Calculated properties

Crystal & Functional & Complex binding energy [kJ/mol] & Barrier to insertion [kJ/mol] & Overall reaction energy [kJ/mol] \\
\hline
insertion Si(OH)(NH2) + H3Si–PH2 → H3Si–Si(OH)(NH2)–PH2 & OrbMol (a learned potential, on PBE0 structures) & 8.38 & 114.53 & -106.32 \\
the insertion of AlH into H3Si-NH2 & r2SCAN (PySCF) & 65.14 & -1.18 & -194.97 \\